Calculated properties

When orthorhombic Co1 Cu1 Ge1 Si1 [No. 26] (+2.4% axial strain in the [010] direction) is calculated with optB88-vdW, the electronic density of states near the Fermi level (within about 0.2 eV) is 0.347 states/eV per atom.